First-principles data

DFT-HSE06 run on Ba₆MgZnO₈ (barium magnesium zinc oxide) [R32, no. 155] finished: formation enthalpy = -2.4 eV per atom
SevenNet-0+D3(BJ) (machine-learned potential) run on C₄O₆ [P2₁/c, no. 14] (remark: doubtful: it relaxed to a cell whose proportions differ from the given one's by over 8%) finished: formation enthalpy = -0.8 eV per atom